Calculated properties

PBEsol on HSE06 geometries gives the mean line of the regular Si atoms inside the amorphous SiO2 on the channel's upper face in a stack of HfO2/SiO2 gate stack on Si(110) (remark: one small model of the interface; the frozen core made Si's shifts 12% too large in test molecules) a σ(ΔE_B) over atoms for Si 2p (initial state) of 0.20 eV.

PBEsol on HSE06 geometries predicts that the mean line of the regular Si atoms inside the amorphous SiO2 in a stack of SiO2 on 4H-SiC(0001) and (000-1) (remark: one small model of the interface; the frozen core made Si's shifts 12% too large in test molecules) has a σ(ΔE_B) over atoms for Si 2p (initial state) of 0.21 eV.